Computed values

Ti6SnPb (space group Amm2) was studied in HSE06 (remark: doubtful: it includes the strain energy of another functional's geometry), where its ΔH_mix relative to Ti3Sn (Cmcm) and Ti3Pb (Cmcm) equals 1.626 meV atom⁻¹.